When orthorhombic La-123 (+3% biaxial strain in the (001) plane) is calculated with PBEsol, the longest distance from Cu to its first shell of neighbours is 2.073 Å and the strain normal to the (001) plane is -2.345 %.
When orthorhombic Cu2NiSn (Amm2) (+1.5% uniaxial strain along [100]) is calculated with PBEsol, the longest distance from Cu to its first shell of neighbours is 2.892 Å and the mean transverse strain is -0.490 %.
When orthorhombic Cu5AuSn2 (Amm2) (+1% biaxial strain in the (010) plane) is calculated with PBEsol, the longest distance from Cu to its first shell of neighbours is 3.052 Å.
When orthorhombic Ni2Ag3Cu2Ga (Pmmm) (-1% biaxial strain in the (001) plane) is calculated with PBE, the longest distance from Cu to its first shell of neighbours is 2.757 Å.
When orthorhombic CuGe3Te4 (Cmmm) (at 2 GPa) is calculated with PBE, the longest distance from Cu to its first shell of neighbours is 2.826 Å and the change in volume is -3.409 %.
When orthorhombic MoNiCuAl (Pmmm) (-0.5% biaxial strain in the (001) plane) is calculated with PBEsol, the longest distance from Cu to its first shell of neighbours is 2.652 Å and the strain normal to the (001) plane is 0.626 %.
We ran PBE on RuIrCu6Al8 (Cmmm) and found that its longest distance from Cu to its first shell of neighbours is 3.111 Å.
We ran PBEsol on orthorhombic copper cobalt tin sulfide (Fmm2) (-1% biaxial strain in the (001) plane) and found that its longest distance from Cu to its first shell of neighbours is 2.259 Å and its strain normal to the (001) plane is 1.344 %.
When monoclinic Ti4NiCu3Al4 (Pm) (-0.75% biaxial strain in the (001) plane) is calculated with PBE, the longest distance from Cu to its first shell of neighbours is 2.921 Å and the strain normal to the (001) plane is 0.474 %.
When monoclinic Ag4CuInSn2 (Pm) (-2% biaxial strain in the (010) plane) is calculated with r2SCAN, the longest distance from Cu to its first shell of neighbours is 3.380 Å and the strain normal to the (010) plane is 2.390 %.
When monoclinic Ni2Cu3 (C2/m) (-2% biaxial strain in the (001) plane) is calculated with PBE, the longest distance from Cu to its first shell of neighbours is 2.597 Å and the strain normal to the (001) plane is 2.233 %.
We ran PBEsol on MnCu3 (Cmmm) (+1.5% uniaxial strain along [010]) (remark: not the ground state) and found that its longest distance from Cu to its first shell of neighbours is 2.571 Å and its mean transverse strain is -0.599 %.